Q: What does DFT (r2SCAN) give for AuPTeI in No. 26 (remark: doubtful: it includes the strain energy of another functional's geometry)?
A: The enthalpy of mixing ΔH_mix from the Pmma end members AuTe₂I and AuP₂I is 18.04 meV atom⁻¹.

Q: What does DFT (LDA) give for Au2PTe3I2 in Pm (remark: doubtful: it includes the strain energy of another functional's geometry)?
A: The enthalpy of mixing ΔH_mix from the Pmma end members AuTe₂I and AuP₂I is 17.45 meV atom⁻¹.